DFT results

| Formula | Space group | System | Theory | Result |
|---|---|---|---|---|
| orthorhombic YF3 | - | Ti hopping between interstitial positions, q = +2, unpaired electrons: 2 | r2SCAN | migration energy barrier along the [0 1 0] direction 1.36 eV; 3D migration energy Em (upper bound) 1.94 eV |
| (SbxBi1−x)2Se3 (x = 0.625) | Pnma, No. 62 | statistically disordered mixed crystal | r2SCAN+rVV10 | atomic volume 28.1 Å³/atom |
| 3R-CuFeO2(01-12) surface | - | top layer O, then CuFe, from the bulk band edges | r2SCAN+U | ionization potential 5.09 eV |
| Ag2AlBSe4(101) surface | I-4, No. 82 | top layer Ag, then Se, from the bulk band edges | r2SCAN | electron affinity 3.70 eV |